First-principles data

Q: What does transition-state theory on optB88-vdW//r2SCAN+rVV10 (no better than guessing on published processes) give for the initial uptake of tricarbonyl(trimethylenemethane)ruthenium after the inhibitor thiophene (100 Pa; a layer with a one-molecule gap in each cell wherever it stays) on pristine Ru(0001) compared to a-SiO2 with a surface OH density of 4.1 per nm² (precursor pressure of 10 Pa) (remark: r2SCAN+rVV10 missed its lab check on sticking probabilities; first steps on ideal surfaces, not a film's selectivity; one patch of a glass that a learned potential made; the reference surface relaxed to a lower form; the slab has a lower form; this approach missed its lab check on selectivity; uptake on Ru(0001) is rough)?
A: The log10 of the relative uptake rate on Ru(0001) versus SiO2 at 150 °C is 3.7.